First-principles data

LAK + Boltzmann transport with a constant mean free path gives B2 RuAl (No. 221) (r2SCAN structure) (remark: the same calculation in r2SCAN missed its lab check) an apparent charge-carrier density from the modulus of the mean Hall constant at 295 K of 4.40 ×10²² cm⁻³ and a μ<sub>H</sub>/λ at 295 K (mean free path λ in nm) of 2.54 cm2/V·s.
r2SCAN + Boltzmann transport with a constant mean free path gives CaNi<sub>2</sub>As<sub>2</sub> (No. 139) (r2SCAN structure) (remark: this method missed its lab check) an apparent charge-carrier density from the modulus of the mean Hall constant at 295 K of 6.24 ×10²² cm⁻³ and a μ<sub>H</sub>/λ at 295 K (mean free path λ in nm) of 0.815 cm2/V·s.
LAK + Boltzmann transport with a constant mean free path predicts that ZrNiGa (No. 189) (r2SCAN structure) (remark: the same calculation in r2SCAN missed its lab check; so anisotropic that a polycrystal's value can lie far from the mean; numerically unsure, as it hardly conducts in one direction) has an apparent charge-carrier density from the modulus of the mean Hall constant at 295 K of 0.553 ×10²² cm⁻³.
HSE06 + Boltzmann transport with a constant mean free path predicts that C14 Laves phase Na<sub>2</sub>Ba (No. 194) (r2SCAN structure) (remark: the same calculation in r2SCAN missed its lab check; a lower, magnetic state may exist) has an apparent charge-carrier density from the modulus of the mean Hall constant at 295 K of 0.856 ×10²² cm⁻³ and a μ<sub>H</sub>/λ at 295 K (mean free path λ in nm) of 2.07 cm2/V·s.
r2SCAN+SOC + Boltzmann transport with a constant mean free path gives CaAg (No. 63) (r2SCAN structure, axes a < c < b) (remark: the same calculation in r2SCAN missed its lab check) an apparent charge-carrier density from the modulus of the mean Hall constant at 295 K of 13.0 ×10²² cm⁻³ and a μ<sub>H</sub>/λ at 295 K (mean free path λ in nm) of 0.349 cm2/V·s.
HSE06 + Boltzmann transport with a constant mean free path gives L12 TiIr<sub>3</sub> (r2SCAN structure) (remark: the same calculation in r2SCAN missed its lab check) an apparent charge-carrier density from the modulus of the mean Hall constant at 295 K of 3.06 ×10²² cm⁻³ and a μ<sub>H</sub>/λ at 295 K (mean free path λ in nm) of 2.16 cm2/V·s.
HSE06 + Boltzmann transport with a constant mean free path gives Ni<sub>3</sub>B (No. 62) (r2SCAN structure, axes c < a < b) (remark: the same calculation in r2SCAN missed its lab check) an apparent charge-carrier density from the modulus of the mean Hall constant at 295 K of 7.10 ×10²² cm⁻³ and a μ<sub>H</sub>/λ at 295 K (mean free path λ in nm) of 0.837 cm2/V·s.
r2SCAN+SOC + Boltzmann transport with a constant mean free path gives NbBe3 (R-3m) (r2SCAN structure) (remark: the same calculation in r2SCAN missed its lab check) an apparent charge-carrier density from the modulus of the mean Hall constant at 295 K of 1.47 ×10²² cm⁻³ and a μ<sub>H</sub>/λ at 295 K (mean free path λ in nm) of 2.22 cm2/V·s.
LAK + Boltzmann transport with a constant mean free path gives Hf<sub>3</sub>Si<sub>2</sub> (No. 127) (r2SCAN structure) (remark: the same calculation in r2SCAN missed its lab check) an apparent charge-carrier density from the modulus of the mean Hall constant at 295 K of 9.89 ×10²² cm⁻³ and a μ<sub>H</sub>/λ at 295 K (mean free path λ in nm) of 0.398 cm2/V·s.
r2SCAN+SOC + Boltzmann transport with a constant mean free path predicts that Pd<sub>5</sub>ZnSe (No. 123) (r2SCAN structure) (remark: the same calculation in r2SCAN missed its lab check) has an apparent charge-carrier density from the modulus of the mean Hall constant at 295 K of 1.90 ×10²² cm⁻³ and a μ<sub>H</sub>/λ at 295 K (mean free path λ in nm) of 1.12 cm2/V·s.
r2SCAN + Boltzmann transport with a constant mean free path predicts that Hf<sub>3</sub>Al<sub>3</sub>C<sub>5</sub> (No. 194) (r2SCAN structure) (remark: this method missed its lab check; so anisotropic that a polycrystal's value can lie far from the mean; numerically unsure, as it hardly conducts in one direction) has an apparent charge-carrier density from the modulus of the mean Hall constant at 295 K of 1.26 ×10²² cm⁻³.
r2SCAN + Boltzmann transport with a constant mean free path predicts that Ru<sub>7</sub>B<sub>3</sub> (No. 186) (r2SCAN structure) (remark: this method missed its lab check) has an apparent charge-carrier density from the modulus of the mean Hall constant at 295 K of 2.73 ×10²² cm⁻³ and a μ<sub>H</sub>/λ at 295 K (mean free path λ in nm) of 1.54 cm2/V·s.
PBEsol + Boltzmann transport with a constant mean free path predicts that rock-salt SnP (Fm-3m) (r2SCAN structure) (remark: the same calculation in r2SCAN missed its lab check) has an apparent charge-carrier density from the modulus of the mean Hall constant at 295 K of 2.69 ×10²² cm⁻³ and a μ<sub>H</sub>/λ at 295 K (mean free path λ in nm) of 2.57 cm2/V·s.
r2SCAN+SOC + Boltzmann transport with a constant mean free path predicts that BaCu<sub>8</sub>P<sub>4</sub> (No. 87) (r2SCAN structure) (remark: the same calculation in r2SCAN missed its lab check; so anisotropic that a polycrystal's value can lie far from the mean) has an apparent charge-carrier density from the modulus of the mean Hall constant at 295 K of 1.68 ×10²² cm⁻³ and a μ<sub>H</sub>/λ at 295 K (mean free path λ in nm) of 1.74 cm2/V·s.
HSE06 + Boltzmann transport with a constant mean free path predicts that BaRh<sub>2</sub>P<sub>2</sub> (No. 139) (r2SCAN structure) (remark: the same calculation in r2SCAN missed its lab check) has an apparent charge-carrier density from the modulus of the mean Hall constant at 295 K of 9.81 ×10²² cm⁻³ and a μ<sub>H</sub>/λ at 295 K (mean free path λ in nm) of 0.431 cm2/V·s.
LAK + Boltzmann transport with a constant mean free path gives antiperovskite La<sub>3</sub>AlC (r2SCAN structure) (remark: the same calculation in r2SCAN missed its lab check) an apparent charge-carrier density from the modulus of the mean Hall constant at 295 K of 1.36 ×10²² cm⁻³ and a μ<sub>H</sub>/λ at 295 K (mean free path λ in nm) of 1.02 cm2/V·s.
LAK + Boltzmann transport with a constant mean free path predicts that SrPd<sub>2</sub>Sb<sub>2</sub> (No. 129) (r2SCAN structure) (remark: the same calculation in r2SCAN missed its lab check; so anisotropic that a polycrystal's value can lie far from the mean) has an apparent charge-carrier density from the modulus of the mean Hall constant at 295 K of 7.23 ×10²² cm⁻³ and a μ<sub>H</sub>/λ at 295 K (mean free path λ in nm) of 0.470 cm2/V·s.
PBEsol + Boltzmann transport with a constant mean free path gives Pd5SnSi (P4/mmm) (r2SCAN structure) (remark: the same calculation in r2SCAN missed its lab check) an apparent charge-carrier density from the modulus of the mean Hall constant at 295 K of 1.52 ×10²² cm⁻³ and a μ<sub>H</sub>/λ at 295 K (mean free path λ in nm) of 1.31 cm2/V·s.
r2SCAN + Boltzmann transport with a constant mean free path gives NbNiP<sub>2</sub> (No. 62) (r2SCAN structure, axes b < a < c) (remark: this method missed its lab check; the bands' parts of the mean Hall coefficient nearly cancel, so unequal scattering could change even its sign) an apparent charge-carrier density from the modulus of the mean Hall constant at 295 K of 1.74 ×10²² cm⁻³ and a μ<sub>H</sub>/λ at 295 K (mean free path λ in nm) of 1.40 cm2/V·s.
r2SCAN+SOC + Boltzmann transport with a constant mean free path predicts that Pd<sub>2</sub>In<sub>3</sub> (No. 164) (r2SCAN structure) (remark: the same calculation in r2SCAN missed its lab check) has an apparent charge-carrier density from the modulus of the mean Hall constant at 295 K of 2.54 ×10²² cm⁻³ and a μ<sub>H</sub>/λ at 295 K (mean free path λ in nm) of 1.65 cm2/V·s.
r2SCAN+SOC + Boltzmann transport with a constant mean free path gives LaPtSi<sub>2</sub> (No. 63) (r2SCAN structure, axes c < a < b) (remark: the same calculation in r2SCAN missed its lab check; so anisotropic that a polycrystal's value can lie far from the mean) an apparent charge-carrier density from the modulus of the mean Hall constant at 295 K of 2.31 ×10²² cm⁻³ and a μ<sub>H</sub>/λ at 295 K (mean free path λ in nm) of 1.46 cm2/V·s.
r2SCAN + Boltzmann transport with a constant mean free path predicts that Pt<sub>5</sub>ZnP (No. 123) (r2SCAN structure) (remark: this method missed its lab check) has an apparent charge-carrier density from the modulus of the mean Hall constant at 295 K of 1.49 ×10²² cm⁻³ and a μ<sub>H</sub>/λ at 295 K (mean free path λ in nm) of 2.82 cm2/V·s.
r2SCAN + Boltzmann transport with a constant mean free path predicts that HgTl (No. 221) (r2SCAN structure) (remark: this method missed its lab check) has an apparent charge-carrier density from the modulus of the mean Hall constant at 295 K of 2.19 ×10²² cm⁻³ and a μ<sub>H</sub>/λ at 295 K (mean free path λ in nm) of 3.16 cm2/V·s.
PBEsol + Boltzmann transport with a constant mean free path predicts that Li3Al2 (R-3m) (r2SCAN structure) (remark: the same calculation in r2SCAN missed its lab check) has an apparent charge-carrier density from the modulus of the mean Hall constant at 295 K of 1.66 ×10²² cm⁻³ and a μ<sub>H</sub>/λ at 295 K (mean free path λ in nm) of 2.24 cm2/V·s.
LAK + Boltzmann transport with a constant mean free path gives Mo5Ge3 (I4/mcm) (r2SCAN structure) (remark: the same calculation in r2SCAN missed its lab check) an apparent charge-carrier density from the modulus of the mean Hall constant at 295 K of 1.86 ×10²² cm⁻³ and a μ<sub>H</sub>/λ at 295 K (mean free path λ in nm) of 2.01 cm2/V·s.
r2SCAN + Boltzmann transport with a constant mean free path predicts that SrPtIn (No. 62) (r2SCAN structure, axes b < a < c) (remark: this method missed its lab check; the bands' parts of the mean Hall coefficient nearly cancel, so unequal scattering could change even its sign; so anisotropic that a polycrystal's value can lie far from the mean) has an apparent charge-carrier density from the modulus of the mean Hall constant at 295 K of 10.9 ×10²² cm⁻³ and a μ<sub>H</sub>/λ at 295 K (mean free path λ in nm) of 0.304 cm2/V·s.
HSE06 + Boltzmann transport with a constant mean free path gives NbRuP (No. 62) (r2SCAN structure, axes b < a < c) (remark: the same calculation in r2SCAN missed its lab check; so anisotropic that a polycrystal's value can lie far from the mean) an apparent charge-carrier density from the modulus of the mean Hall constant at 295 K of 2.97 ×10²² cm⁻³ and a μ<sub>H</sub>/λ at 295 K (mean free path λ in nm) of 0.468 cm2/V·s.
r2SCAN + Boltzmann transport with a constant mean free path gives HfRe<sub>2</sub> (No. 194) (r2SCAN structure) (remark: this method missed its lab check; the bands' parts of the mean Hall coefficient nearly cancel, so unequal scattering could change even its sign) an apparent charge-carrier density from the modulus of the mean Hall constant at 295 K of 8.17 ×10²² cm⁻³ and a μ<sub>H</sub>/λ at 295 K (mean free path λ in nm) of 0.632 cm2/V·s.
r2SCAN+SOC + Boltzmann transport with a constant mean free path gives rock-salt LaSe (r2SCAN structure) (remark: the same calculation in r2SCAN missed its lab check; without dispersion, so weakly bound layers or chains may lie too far apart) an apparent charge-carrier density from the modulus of the mean Hall constant at 295 K of 2.19 ×10²² cm⁻³ and a μ<sub>H</sub>/λ at 295 K (mean free path λ in nm) of 2.31 cm2/V·s.
r2SCAN + Boltzmann transport with a constant mean free path predicts that Ta<sub>5</sub>N<sub>6</sub> (No. 193) (r2SCAN structure) (remark: this method missed its lab check) has an apparent charge-carrier density from the modulus of the mean Hall constant at 295 K of 1.55 ×10²² cm⁻³ and a μ<sub>H</sub>/λ at 295 K (mean free path λ in nm) of 2.25 cm2/V·s.
LAK + Boltzmann transport with a constant mean free path gives AuCu3-type ScIn<sub>3</sub> (No. 221) (r2SCAN structure) (remark: the same calculation in r2SCAN missed its lab check) an apparent charge-carrier density from the modulus of the mean Hall constant at 295 K of 2.34 ×10²² cm⁻³ and a μ<sub>H</sub>/λ at 295 K (mean free path λ in nm) of 2.23 cm2/V·s.
PBEsol + Boltzmann transport with a constant mean free path gives SnNb<sub>3</sub>S<sub>6</sub> (No. 193) (r2SCAN structure) (remark: the same calculation in r2SCAN missed its lab check; so anisotropic that a polycrystal's value can lie far from the mean) an apparent charge-carrier density from the modulus of the mean Hall constant at 295 K of 0.418 ×10²² cm⁻³ and a μ<sub>H</sub>/λ at 295 K (mean free path λ in nm) of 4.01 cm2/V·s.